Q: What does transition-state theory on r2SCAN+rVV10 (no better than guessing on published processes) give for the initial uptake of tricarbonyl(trimethylenemethane)ruthenium after the inhibitor (dimethylamino)trimethylsilane (100 Pa; a full layer wherever it stays) on uncovered Ru(0001) compared with hydroxyl-covered monoclinic ZrO2(-111), bridging OH density 4.5 nm⁻² (at 10 Pa precursor) (remark: this method missed its lab check on sticking probabilities; first steps on ideal surfaces, not a film's selectivity; this approach missed its lab check on selectivity; uptake on Ru(0001) is rough)?
A: The orders of magnitude by which uptake on Ru(0001) is faster than on ZrO2 at 150 °C is 32.8.